Simulation summary

At the HSE06+D3 level, a sheet of ZrSnS3Se [Pmn21] (1 layer) (remark: doubtful) shows an ionization energy of 6.94 eV. According to HISS, B1 ScSe(110) surface (3.8 Å film) has a calculated band gap of 0.00 eV. At the TM level, a neutral Sn-on-Se antisite (next to 2 Hf and 1 Sn) in a sheet of HfSn2S3Se3 (27-atom cell) (remark: doubtful) shows an ionization energy of 5.32 eV. According to r2SCAN meta-GGA, carbon-site nitrogen (N_{C}) (next to 1 Nb and 5 Ti) in Ti3Nb2C4 [C2/m] (1 in 12) has a substitution energy of -1.84 eV. According to SG4, HfNbCoSi2(010) surface [C2/m] (7.6 Å film) has a density of states within about 0.2 eV of the Fermi level of 0.801 states/eV per atom. At the DFT-LDA level, YSc4N5(100) surface [I4/m] (7.2 Å film) shows a calculated smallest direct gap of 1.016 eV. According to r2SCAN meta-GGA, Pt5Ni [P-62m] has a density of states within about 0.2 eV of the Fermi level of 1.193 states/eV per atom, a spin polarisation near the Fermi level of -36.96 % and a largest spin moment on one atom of 1.108 μB. According to HSE06 hybrid DFT, Ti3GaN(101) surface [P4/mbm] (13.5 Å film) has a density of states within about 0.2 eV of the Fermi level of 0.524 states/eV per atom. At the vdW-DF-C09 level, Pd4Se7S [P3m1] shows a density of states within about 0.4 eV of the Fermi level of 0.396 states/eV per atom. According to r2SCAN meta-GGA, scandium-site tantalum (Ta_{Sc}) in Sc4C3 [I-43d] (1 in 16) (remark: doubtful) has a substitution energy of 1.24 eV. At the SOGGA level, indium-site beryllium (Be_{In}) in AgInTe2 [I-42d] (1 in 8) (remark: doubtful) shows a substitution energy of 0.47 eV. At the HSEsol level, PdSi7O16 [P1] (middle pair) shows a calculated widest gap near the Fermi level of 2.105 eV, a calculated gap between filled and empty levels of 1.535 eV, a net spin moment of the cell of 2 μB and a largest spin moment on one atom of 0.770 μB. At the DFT (PBEsol) level, AgZnGaS3 [P1] (remark: doubtful: it relaxed to a cell whose proportions differ from the given one's by over 8%) shows a volume of 20.6 Å³/atom. According to DFT-LDA, UPS [P4/nmm] has a density of states within about 0.2 eV of the Fermi level of 1.778 states/eV per atom, a spin polarisation near the Fermi level of 55.26 % and a largest spin moment on one atom of 1.661 μB. Measurements on it find an ordered moment of 1.6 μB (ZrSiS type, for U). According to PET-MAD-S 1.6 (machine-learned potential), selenium-site iodine (I_{Se}) (site 3 of 3) in Cu3PSe4 [Pmn2_1] (1 in 16) has a substitution energy of 0.74 eV. At the mBEEF level, the (111) surface of CrIr3 [Pm-3m] (6.5 Å film) (remark: doubtful: it includes the strain energy of another functional's geometry) shows a surface energy of 2.66 J/m2. According to HSE06 hybrid DFT, Sc4IrCu2In(11-20) surface [R-3m] (4.6 Å film) (remark: doubtful: it includes the strain energy of another functional's geometry) has a surface energy of 1.24 J/m2. According to vdW-DF3-opt1, the (010) surface of Ba2HgAsSb [P21/m] (14.1 Å film) has an ionization energy of 3.95 eV. According to DFT (PBEsol), Hf12Te3S [P1] has a density of states within about 0.4 eV of the Fermi level of 0.693 states/eV per atom and an energy of mixing from Hf3Te and Hf3S in the I-4 structure of 20.22 meV/atom. According to r²SCAN+rVV10+SOC, a sheet of Sn2PtSe6 [P-31m] (1 layer) has an ionization energy of 6.26 eV. According to r²SCANh, a neutral vacant titanium site (Vac_{Ti}) in TiP2S6 [R3] (36-atom cell) has a calculated widest gap near the Fermi level of 1.226 eV, a net spin moment of the cell of 4 μB and a largest spin moment on one atom of 0.337 μB. At the HSE03 level, indium-site iron (Fe_{In}) in SrLa2InN [P2/m] (1 in 6) shows a density of states within about 0.4 eV of the Fermi level of 0.333 states/eV per atom. At the optB86b-vdW level, Au12AgZn3 [P4/mmm] shows a density of states within about 0.4 eV of the Fermi level of 0.298 states/eV per atom. At the DFT (PBEsol) level, MoRhCo2 [P3m1] shows a density of states within about 0.2 eV of the Fermi level of 1.145 states/eV per atom, a mean Fermi velocity of 3.106 10⁵ m/s, a spin polarisation near the Fermi level of -18.86 %, a shear modulus (Hill average) of 98.83 GPa, a Young's modulus (Hill average) of 259.4 GPa and an elastic constant C11 of 359.7 GPa.